First-principles data

DFT (r2SCAN) predicts that S at the Σ5 (001) twist grain boundary in fcc Ir (most stable site, one solute atom per 0.74 nm²) has a nearest Ir neighbor distance of the S solute of 2.23 Å, an atoms-in-molecules (AIM) charge of the S solute atom of -0.25 e and a sulfur solute atomic volume from Voronoi analysis of 15.2 Å^3.